| Compound | Case | Functional | CQ(⁶⁹Ga) [MHz] | Voronoi spin population of the atom [electrons] |
|---|---|---|---|---|
| GaN | N_{Ga}, charge -1, spin 1/2, about Cs symmetry, nucleus: Ga with 4 N at 1.85 to 1.97 Å, 3.65 Å from the atom with the most spin, mean of 2 alike | DD-PBE0 on HSE06 geometries | -28.5 | 0.000 |